Within DFT (PBEsol), PtSn2HfS8 in C2/m is found to have an a-axis lattice constant of 12.44 angstrom, a cell length b of 7.349 angstrom, a lattice parameter c of 6.998 angstrom, a mass per unit volume of 5.417 g/cm^3, a mean nearest-neighbour distance of 2.453 angstrom and a β angle of the conventional unit cell of 123.7 °.